Relaxed structures from a DFT study of an O vacancy near the interface of Al2O3 on In-terminated InP(001)

They can include metastable forms and reference structures, such as a clean host or a free molecule. Learned potentials proposed many of the starting structures, and made any amorphous part.

A periodic cell (Al116H4In112O195P96, charge +2), relaxed in HSE06:
523
Lattice="11.8136 11.8136 0 -11.8136 11.8136 0 0.3338 0.4991 31.6408" pbc="T T T"
In -5.378 5.685 0.025
O 7.577 10.59 0.031
In 0.427 11.992 0.033
O -3.952 10.799 0.079
In -11.367 11.906 0.052
In -5.423 17.398 0.085
In -0.203 18.038 0.141
In -2.841 3.037 0.181
In 2.711 3.249 0.241
In -0.344 6.303 0.19
In 2.713 15.139 0.24
In -2.79 14.908 0.299
In -5.732 11.84 0.42
In 6.008 11.867 0.397
In 8.865 9.133 0.697
In 2.868 9.129 0.944
In -2.9 9.217 0.906
In -8.88 9.107 0.989
P 4.472 4.657 1.599
P 4.506 16.548 1.567
P -1.543 4.64 1.709
P 7.306 7.419 1.731
P -4.404 13.567 1.737
P 7.394 13.551 1.695
P 1.491 1.662 1.817
P 1.348 7.424 1.835
P -4.502 7.472 1.775
P 10.534 10.711 1.756
P 1.501 13.527 1.803
P -1.475 16.494 1.759
P 1.387 19.225 1.841
P -1.198 10.773 1.87
P -7.264 10.646 2.037
P 4.497 10.638 2.015
In 5.885 15.059 3.145
In -0.009 3.177 3.183
In 3.042 6.069 3.212
In -2.855 12.103 3.24
In 8.943 12.071 3.177
In -5.931 15.041 3.193
In 0.01 15.001 3.228
In 3.07 17.894 3.229
In -0.012 20.917 3.242
In -2.982 6.083 3.269
In 5.956 8.973 3.292
In 0.026 9.111 3.321
In -2.975 17.909 3.264
In -5.846 8.988 3.36
In -8.865 12.128 3.38
In 2.938 12.139 3.369
P -1.477 1.746 4.722
P -4.456 4.629 4.74
P 1.518 4.62 4.678
P -1.472 7.583 4.723
P 7.463 10.547 4.656
P -4.337 10.564 4.704
P 4.504 13.585 4.737
P 1.544 16.448 4.699
P -4.445 16.451 4.745
P -1.47 19.409 4.707
P -7.397 7.593 4.787
P 4.414 7.588 4.754
P -10.314 10.54 4.752
P 1.524 10.568 4.799
P -7.316 13.568 4.766
P -1.459 13.587 4.773
In 5.977 12.031 6.146
In 0.006 0.242 6.171
In -2.947 3.185 6.209
In 2.976 3.195 6.215
In -5.886 6.127 6.228
In 0.055 6.122 6.161
In 5.926 6.134 6.215
In -8.85 9.101 6.246
In -2.906 9.088 6.21
In 2.996 9.099 6.249
In 8.9 9.094 6.183
In -5.842 12.032 6.185
In 0.015 12.07 6.212
In -2.946 15.025 6.24
In 2.994 15.011 6.222
In 0.054 17.952 6.156
P 1.495 1.704 7.668
P -1.442 4.667 7.66
P 4.446 4.67 7.694
P -4.409 7.63 7.684
P 1.497 7.61 7.682
P 7.411 7.635 7.669
P -7.346 10.584 7.681
P -1.452 10.582 7.69
P 4.494 10.593 7.677
P 10.362 10.574 7.669
P -4.406 13.521 7.701
P 1.51 13.54 7.693
P 7.413 13.504 7.685
P -1.435 16.511 7.676
P 4.449 16.485 7.714
P 1.488 19.425 7.694
In 0.025 3.186 9.138
In -2.911 6.152 9.127
In 0.026 9.103 9.141
In -8.837 12.056 9.146
In 3.002 12.066 9.144
In 5.948 15.005 9.146
In -2.911 17.991 9.142
In 0.013 20.916 9.148
In 2.98 6.148 9.153
In -5.887 9.105 9.159
In 5.953 9.113 9.155
In 8.901 12.042 9.155
In -2.923 12.056 9.167
In -5.883 15.015 9.156
In 0.031 15.03 9.154
In 2.968 17.963 9.169
P -4.377 4.676 10.619
P 1.482 4.687 10.622
P -1.452 7.628 10.625
P 4.48 7.613 10.622
P -4.418 10.589 10.642
P 1.492 10.602 10.61
P -7.372 13.545 10.627
P 10.385 13.514 10.638
P -1.449 13.555 10.634
P 4.467 13.553 10.636
P -4.395 16.517 10.615
P 4.463 19.423 10.644
P 1.477 22.403 10.629
P 7.429 10.577 10.652
P 1.478 16.52 10.666
P -1.444 19.449 10.658
In 2.966 9.091 12.022
In -2.889 3.208 12.078
In 2.96 3.216 12.074
In 0.015 6.158 12.103
In 5.969 6.17 12.123
In -2.939 9.096 12.08
In 8.898 9.101 12.13
In -5.867 12.108 12.099
In 0.029 12.082 12.101
In 5.982 12.109 12.09
In 2.986 15.042 12.085
In -2.918 15.056 12.087
In 5.974 17.963 12.106
In 2.935 20.891 12.057
In 11.838 12.048 12.152
In -0.001 17.976 12.171
P 4.446 10.586 13.45
P -7.388 10.569 13.472
P -1.519 10.623 13.549
P 1.482 1.786 13.595
P -1.423 4.652 13.61
P 4.46 4.668 13.555
P -4.349 7.6 13.619
P 1.482 7.674 13.557
P -4.412 13.636 13.575
P 1.479 13.616 13.57
P 7.481 13.577 13.593
P 4.507 16.472 13.586
P 1.491 19.47 13.639
P 7.475 7.604 13.65
P 10.331 10.58 13.653
P -1.496 16.499 13.662
In -5.863 9.182 14.932
In 5.996 9.241 14.917
In -8.805 12.076 14.926
In 3.01 12.087 14.885
In 2.945 6.133 14.953
In -0.065 9.126 14.982
In -2.943 12.155 15.027
In 3.004 17.939 15.011
In -2.876 6.091 15.106
In 8.92 12.13 15.133
In -5.92 15.042 15.104
In -0.006 15.036 15.126
In 5.975 15.001 15.075
In -0.074 20.857 15.135
In 0.031 3.228 15.155
In -2.971 17.886 15.238
P 4.512 7.68 16.293
P 1.328 10.808 16.342
P -4.575 10.794 16.421
P 4.657 13.285 16.423
P 4.587 19.415 16.424
P 1.377 22.579 16.404
P 7.292 10.746 16.523
P -7.198 13.306 16.476
P 1.585 16.489 16.542
P 1.566 4.733 16.572
P -1.352 7.557 16.584
P -1.486 13.543 16.616
P 10.435 13.53 16.727
P 7.457 16.436 16.688
P -1.347 19.238 16.746
P -4.579 16.492 16.778
In 2.892 9.18 17.338
In 2.939 20.936 17.437
In -3.042 9.151 17.48
In 8.744 9.007 17.594
In 3.058 14.734 17.63
In -8.808 14.743 17.674
In -5.534 6.477 17.965
In 5.907 6.532 18.041
In 0.226 12.333 18.122
In 0.356 0.472 18.232
In 0.32 6.311 18.225
In 8.822 14.834 18.205
In -3.061 14.858 18.151
O 1.648 7.849 18.427
In -5.747 12.138 18.437
In 6.029 12.179 18.438
In 0.483 17.95 18.359
O 1.49 19.739 18.382
O -4.518 8.124 18.579
O 7.155 8.047 18.656
O 1.499 13.847 18.74
O 1.513 2.054 18.873
O -4.048 13.222 19.119
O 4.44 15.092 19.141
O 7.8 13.231 19.164
O -7.545 15.249 19.244
O -9.118 10.117 19.315
O 2.745 10.105 19.266
O -3.168 10.233 19.304
H -2.236 15.893 19.267
O 8.649 10.134 19.424
H -2.134 4.266 19.473
O 0.558 4.599 19.746
Al 1.42 8.989 19.735
O -7.475 12.498 19.742
O 4.283 12.476 19.706
O 3.406 17.774 19.659
O 4.624 6.348 19.8
O -6.157 10.257 19.81
Al 1.327 20.779 19.77
Al -4.654 9.291 19.914
Al 7.096 9.288 19.933
O 5.63 10.271 19.851
O 0.71 16.419 19.854
O -0.275 9.291 20.008
O -0.3 11.754 20.032
Al 4.607 16.59 19.984
O 6.081 17.595 19.951
O 11.529 11.794 20.135
O -0.367 21.159 20.067
O -0.812 6.808 20.173
Al 1.118 14.73 20.199
Al 1.115 2.997 20.314
Al 4.09 4.735 20.347
Al -1.701 10.618 20.291
Al -7.825 10.846 20.314
Al 3.971 10.843 20.322
Al 10.123 10.638 20.36
Al -0.88 5.143 20.55
Al 4.347 13.99 20.725
O -0.086 18.777 20.7
Al -7.388 13.997 20.782
Al -3.855 13.215 20.932
O -0.408 14.257 20.948
O -0.444 2.5 21.048
Al 7.924 13.155 20.981
Al 3.573 7.047 21.135
O 2.305 8.219 21.081
O -5.536 13.948 21.135
O 6.198 13.884 21.129
Al 3.099 18.593 21.123
O 2.291 20.119 21.114
O 2.59 14.727 21.198
O 2.636 2.96 21.269
O -2.302 12.236 21.289
Al 0.473 17.301 21.342
O -4.676 8.192 21.361
Al -0.94 8.225 21.362
O 7.239 8.329 21.407
O 9.535 12.261 21.397
O 2.862 5.485 21.457
Al -5.611 6.663 21.526
O -2.283 9.452 21.502
O 4.757 15.77 21.571
Al -0.802 20.162 21.574
Al -0.46 12.582 21.741
O 8.441 14.782 21.699
O -3.273 14.862 21.676
O -6.938 15.736 21.699
Al 11.386 12.6 21.829
O -2.16 21.439 21.751
O 3.11 10.56 21.956
O -8.649 10.669 21.974
O -4.509 11.917 22.118
Al -1.55 15.031 22.092
Al 6.622 15.414 22.128
O 2.118 17.435 22.114
O 4.542 18.688 22.127
Al -1.69 3.106 22.229
O -1.259 4.813 22.218
O 7.302 11.876 22.162
Al -5.092 15.505 22.18
O 4.235 12.859 22.307
O -0.844 16.655 22.342
Al 6.369 7.095 22.365
O -7.521 12.946 22.351
O 4.658 7.276 22.474
O 1.215 12.684 22.489
O 6.904 17.186 22.538
O -1.976 7.332 22.609
Al -3.362 8.515 22.646
O 0.26 8.914 22.595
Al 2.061 9.17 22.6
O -10.58 12.76 22.568
Al 3.061 15.856 22.568
O -4.829 17.269 22.633
Al 2.203 21.074 22.619
Al 3.147 4.118 22.66
Al 8.516 8.643 22.711
O -1.967 19.216 22.732
O 0.396 20.853 22.743
Al 5.912 12.796 22.796
Al -5.836 12.87 22.8
Al -2.896 11.499 22.976
Al 2.79 12.046 22.975
Al -8.969 12.154 23.014
O -1.008 11.405 23.121
Al 8.957 11.466 23.057
O 10.857 11.453 23.307
O -0.85 14.058 23.398
O -0.845 2.299 23.514
Al -1.612 5.946 23.596
O 6.433 14.402 23.564
O -5.285 14.461 23.589
Al -1.479 17.762 23.57
O 1.615 3.837 23.732
O 1.605 15.481 23.726
O 7.282 7.714 23.768
O 2.662 8.035 23.844
O -3.263 9.929 23.803
O 4.133 16.548 23.835
O 2.98 19.974 23.793
O 4.154 4.923 23.925
Al -0.173 10.105 23.872
Al 1.007 13.791 23.916
Al 3.827 18.369 23.929
Al 1.043 2.095 23.984
O -4.219 7.653 24.003
O 8.454 9.932 23.981
Al -0.009 22.012 24.032
O 1.645 10.317 24.13
O -3.013 12.89 24.141
Al -4.574 5.95 24.231
Al 3.768 6.687 24.199
O 8.807 12.907 24.158
O 1.835 22.202 24.245
O -2.714 16.885 24.431
O -2.903 5.128 24.456
O 2.74 13.003 24.502
O -9.034 13.153 24.526
Al -4.197 17.916 24.495
O -0.038 18.18 24.535
O -0.156 6.269 24.571
O -5.672 12.209 24.556
O 6.125 12.161 24.57
Al -4.508 13.508 24.814
Al 7.282 13.491 24.788
Al 1.207 16.861 24.8
O 5.303 18.592 24.867
Al 1.149 5.096 24.958
Al -1.544 13.395 25.065
Al 2.209 9.035 25.242
Al 10.266 13.401 25.152
Al 2.57 20.896 25.241
O 5.124 6.907 25.269
Al -3.633 8.927 25.265
O 2.602 17.754 25.327
O 0.253 1.447 25.44
Al 7.888 8.947 25.396
O -0.882 9.506 25.365
O 0.226 13.193 25.383
Al 4.997 16.429 25.379
O 6.75 16.526 25.404
O -0.839 21.173 25.385
O 2.572 5.939 25.531
O -5.443 9.546 25.544
Al -6.734 16.615 25.475
O -4.953 16.661 25.479
O -3.245 19.064 25.697
O -2.411 7.527 25.767
O 6.201 9.53 25.828
Al -0.123 19.559 25.796
Al -3.349 4.067 25.923
Al -0.533 7.697 25.859
O -1.62 15.048 25.94
Al -3.269 15.859 25.931
O -1.659 3.265 26.013
Al -6.353 8.126 26.031
Al -5.784 11.217 26.022
Al 3.591 13.275 26.038
Al 5.951 11.265 26.076
Al -8.131 13.315 26.067
O 4.508 14.84 26.111
O -7.219 14.918 26.123
O 7.763 14.239 26.247
O 3.518 9.001 26.349
O -4.026 14.269 26.274
O 1.406 20.206 26.333
O 1.123 8.281 26.381
O -7.977 8.781 26.391
O -2.104 12.226 26.45
O 0.977 16.14 26.401
O 1.012 4.253 26.514
Al 5.16 8.201 26.516
O 9.69 12.179 26.497
O -7.287 11.855 26.673
O 4.485 11.915 26.745
O 8.632 9.564 26.936
O -3.236 9.683 26.876
Al 10.268 10.421 26.904
Al -1.564 10.474 26.88
Al 0.734 0.969 27.027
Al 0.677 12.769 26.998
O 4.472 17.189 27.01
O -0.825 18.526 27.047
Al 2.587 16.941 27.096
Al 2.614 5.101 27.245
O 4.525 5.363 27.204
O -0.735 6.474 27.203
O 0.207 11.147 27.239
Al -0.426 15.377 27.2
Al -2.605 18.429 27.209
O 0.255 22.95 27.176
Al -0.446 3.553 27.28
Al -2.503 6.584 27.255
O -5.248 7.435 27.255
O -9.442 13.286 27.309
O 2.3 13.314 27.278
O 6.841 12.038 27.427
O -4.922 12.05 27.368
O -3.201 4.997 27.453
O 6.609 7.499 27.525
Al -3.398 12.995 27.549
O -3.043 16.755 27.479
Al 8.359 13.022 27.616
Al 2.473 8.2 27.728
Al 2.658 19.934 27.755
Al -6.98 15.451 27.906
Al 4.739 15.525 27.871
O -0.322 13.817 28.03
O 1.869 18.299 27.989
O -0.348 1.943 28.063
O 1.947 6.486 28.196
Al -4.154 8.822 28.243
O 4.274 7.843 28.258
O 2.992 15.675 28.328
Al 5.555 18.146 28.294
O 3.086 3.79 28.42
Al 5.663 6.235 28.374
Al 7.815 8.732 28.386
O -1.04 9.426 28.442
Al 0.212 17.991 28.416
O -0.921 21.176 28.379
Al -6.447 12.154 28.511
Al 5.29 12.313 28.533
Al 0.266 6.115 28.585
O -5.715 9.67 28.622
O -6.937 13.867 28.581
O 4.783 13.982 28.624
O -5.523 16.337 28.627
O 6.133 16.435 28.628
O 4.147 19.346 28.585
O -2.974 7.439 28.656
O 8.564 14.442 28.744
O -0.182 16.295 28.733
O -2.866 19.167 28.737
Al 0.431 22.188 28.744
O -0.152 4.404 28.842
Al 0.302 10.445 28.836
O -3.02 14.39 28.754
O 2.032 21.361 28.825
O 1.895 9.577 28.862
Al 2.968 13.812 28.91
Al 7.854 16.014 28.922
O -2.662 12.029 28.981
Al -8.759 13.74 28.953
Al -3.803 15.957 28.95
O 6.427 9.679 29.06
O 9.061 12.033 29.059
O -8.13 11.944 29.308
O 3.608 11.997 29.29
Al 10.517 12.985 29.417
Al -1.373 13.196 29.38
Al -6.628 8.556 29.591
Al 5.206 8.553 29.62
Al -1.821 8.374 29.686
Al -1.643 20.141 29.697
O -0.38 7.076 29.827
O -3.37 9.484 29.769
O 8.727 9.47 29.836
O -0.241 18.907 29.76
O -5.693 7.085 29.948
Al 2.962 10.549 29.928
Al 7.768 10.998 29.891
O -0.161 11.828 29.891
O -0.084 23.502 29.855
Al -8.779 10.512 29.967
Al -3.822 11.147 29.97
O -5.387 12.033 30
O 6.333 12.146 29.987
O 1.701 2.111 30.132
O 5.821 6.931 30.06
O 1.676 14.038 30.121
Al 0.506 15.369 30.139
Al 0.518 3.437 30.197
O -3.736 4.779 30.629
O 4.086 9.376 30.64
O -0.97 2.437 30.728
O -7.632 9.391 30.717
O -0.965 14.401 30.722
O -3.695 16.556 30.658
H 4.213 14.914 30.814
H -7.582 14.774 30.864
O 1.244 4.676 31.217
O 1.241 16.596 31.175
O -1.441 8.451 31.433
O -9.716 10.838 31.404
O 2.048 10.887 31.38
O -1.312 20.149 31.463
